Calculated properties

Crystal & Case & Functional & Remark & Result \\
\hline
a-InZnO (In:Zn = 1:1) & O atom (bonded to 2 In and 2 Zn; 3.74 Å from the defect) at interstitial H (charge -1; as a hydroxyl; nearest metals In at 2.5 Å, In at 2.7 Å, In at 2.8 Å, In at 2.8 Å and In at 3.1 Å) & HSE06 on r2SCAN geometries & such values missed their lab check; a learned potential made the glass; it may ionize in a larger cell; metals trap two of the electrons, and in HSE06 such forms are almost never as stable as charge +1 & nuclear quadrupole coupling constant C_Q of ¹⁷O 2.74 MHz \\
step in which adsorbed Al(C2H5)2 and adsorbed RuCl4 react to give adsorbed Al(C2H5)2Cl and adsorbed RuCl3 on Al/Ru-terminated RuAl(110) & - & optB88-vdW//rev-vdW-DF2 & the same calculation in rev-vdW-DF2 missed its lab check & activation energy E$_a$ (reference: reactants adsorbed separately) 0.55 eV \\